Within HSE06, PbGa2GeS6 [P1, no. 1] is found to have a computed bandgap energy of 3.40 eV. As measured, PbGa2GeS6 (Fdd2) has a band gap of 2.37 eV.

K2BaTa2O7 [I4/mmm, no. 139] was studied in HSE06, where its computed bandgap energy equals 3.58 eV.

KNaNb2O6 [R3] was studied in HSE06, where its computed bandgap energy equals 3.78 eV.

Within HSE06, CdMo3S4 [P1, no. 1] is found to have a computed bandgap energy of 1.54 eV.

PrRhC2 [Amm2, no. 38] was studied in r2SCAN (remark: 4f levels left out), where its computed bandgap energy equals 0.00 eV.

CsRb(N3)2 [P4/mbm, no. 127] was studied in HSE06, where its computed bandgap energy equals 5.26 eV.

PbSn2As3 [C2/m, no. 12] was studied in HSE06, where its computed bandgap energy equals 0.00 eV.

YBi3O6 [Ia-3, no. 206] was studied in HSE06, where its computed bandgap energy equals 3.58 eV.

Within r2SCAN, NaLiPd2 [P-6m2, no. 187] is found to have a computed bandgap energy of 0.00 eV.

BaNiO2 [Cmcm, no. 63] was studied in HSE06, where its computed bandgap energy equals 3.71 eV.

K2Na3TlO4 [Pnnm, no. 58] was studied in r2SCAN, where its computed bandgap energy equals 1.83 eV.

ilmenite-type ZnSiO3 [R-3] was studied in HSE06, where its computed bandgap energy equals 5.94 eV.

Within HSE06, Te2SeO7 [Pmn21, no. 31] is found to have a computed bandgap energy of 4.55 eV.

Within PBEsol, Zn2F5 [Cmmm, no. 65] is found to have a computed bandgap energy of 0.00 eV.

CsTaWO6 [Ima2, no. 46] was studied in r2SCAN, where its computed bandgap energy equals 3.54 eV. Experimentally, CsTaWO6 (defect pyrochlore, Fd-3m) has an optical gap of 3.8 eV (powder, undoped).

Within r2SCAN, NaAlSi2O6 [P43212, no. 96] is found to have a computed bandgap energy of 5.41 eV.

Within r2SCAN, Ba2Sr2Sb2O [I4/mmm, no. 139] is found to have a computed bandgap energy of 0.88 eV.

RbKTeSe2 [Cmc21] was studied in r2SCAN, where its computed bandgap energy equals 1.07 eV.

Within HSE06, NaHg2ScO4 [C2/m, no. 12] is found to have a computed bandgap energy of 3.53 eV.

Within HSE06, Li2Cu2ZrS4 [C2/m, no. 12] is found to have a computed bandgap energy of 0.96 eV.

Within HSE06, MgPdF6 [R-3, no. 148] is found to have a computed bandgap energy of 4.22 eV.

Sc2WO6 [P-31m, no. 162] was studied in DD-r2SCANH with spin-orbit coupling, where its computed bandgap energy equals 4.17 eV.

MoO3·H2O [P1, no. 1] was studied in r2SCAN+rVV10, where its computed bandgap energy equals 2.44 eV.

LiSbS2 [C2/c, no. 15] was studied in r2SCAN, where its computed bandgap energy equals 0.58 eV.

Within HSE06, PbCl2-type strontium fluoride is found to have a computed bandgap energy of 9.30 eV.

Within DD-RSH-CAM with spin-orbit coupling, alpha-Hg3S2Cl2 is found to have a computed bandgap energy of 3.91 eV. Measurements on it find a band gap of 2.56 eV (indirect).

Within HSE06, Ag2ZnSiO4 [Pc, no. 7] is found to have a computed bandgap energy of 2.24 eV.

Within r2SCAN+rVV10, LiWO3(OH)·H2O [P21, no. 4] is found to have a computed bandgap energy of 3.13 eV.

BaPaO2N [P4/mbm, no. 127] was studied in HSE06, where its computed bandgap energy equals 3.35 eV.

K2Cu2ZrS4 [C2/m] was studied in HSE06, where its computed bandgap energy equals 0.72 eV.

Within GW (G0W0 from r2SCAN), Ca3Sb5AsO18 [P321, no. 150] is found to have a computed bandgap energy of 4.16 eV.

Within HSE06, Ag3NbSbO2(PO4)3 [Cc, no. 9] is found to have a computed bandgap energy of 2.78 eV.